DFT results

When W2Nb2S7Te [P3m1] is calculated with HSE06+D3(BJ), the formation energy from the elements is -1.00 eV per atom. When an Au2Ca3Sr4(010) slab [C2/m] (8.3 Å slab) is calculated with r2SCAN, the work function Φ is 2.59 eV. When a Nb atom occupying a Sc lattice site in Al3ZnSc2 [R-3m] (site fraction 1/8) is calculated with r2SCAN+SOC, the N(E) within ~0.4 eV of EF is 0.592 states/eV per atom. We ran r2SCAN+D4 on a neutral H interstitial in KCuF3 [Pm-3m] (40-atom cell) and found that its N(E) within ~0.4 eV of EF is 0.349 states/eV per atom. We ran r2SCAN+rVV10 on a neutral Se vacancy defect in SnCu2AgSe4 [I-42m] (supercell size: 32 atoms) and found that its N(E) within ~0.4 eV of EF is 0.511 states/eV per atom. We ran LDA on the (10-10) surface of Ta5Mo [P-3m1] (8.0 Å film) and found that its work function Φ is 3.65 eV. When a S atom occupying a Te lattice site in SbTeBr [P3m1] (site fraction 1/9) is calculated with r2SCAN+D3(BJ), the lattice parameter along the a axis is 4.155 Å, the c is 6.699 Å, the mean distance between the dopant and its 3 nearest neighbours is 2.665 Å and the relative change in volume per atom is -1.067 %. When Bi substituting for Sb in B5P2AsSb2 [C2] (1 in 8) is calculated with mBEEF (remark: doubtful: it includes the strain energy of another functional's geometry), the substitution energy is 1.15 eV. We ran SevenNet-0+D3(BJ) (machine-learned potential) on an ordered Sn0.5Ge0.25Si0.25(010) slab [P21/m] (H-terminated 8.6 Å slab) and found that its E_surf with the bulk solid and H2 molecules as reference states is 0.334 J m⁻². We ran HSE06 on an ultrathin sheet of AgP2VS6 (remark: not the ground state) and found that its calculated largest energy gap near the Fermi level is 1.696 eV, its calculated gap between the highest occupied and lowest unoccupied levels is 1.696 eV and its highest spin moment of any atom is 1.872 μB. When a neutral Zn vacancy defect (site 3 of 4) in Zn7SSe6 [Imm2] (pure-element reservoirs, 28-atom supercell) is calculated with LDA (remark: doubtful: it includes the strain energy of another functional's geometry), the energy of formation is 3.45 eV. When the (10-10) surface of Ba2MgF6 [P-3m1] (19.9 Å film) is calculated with r2SCAN+SOC, the IP is 6.19 eV. We ran r2SCAN on CoIrSrO6 [P312] and found that its wavenumber of the lowest-lying optical phonon at the Brillouin zone centre (negative if imaginary) is 113.1 cm⁻¹. When a BeSiSb2(110) slab [I-42d] (12.3 Å slab) is calculated with HSE06, the IP is 5.08 eV. We ran r2SCAN on a Mn5WTi4(110) slab [P4/mmm] (8.3 Å slab) (remark: doubtful) and found that its magnetization M is 0.59 μ_B/atom. We ran PBEsol on an ordered Mg0.5Cd0.5Se(11-20) slab [R-3m] (5.9 Å slab) and found that its specific surface energy is 0.79 J m⁻².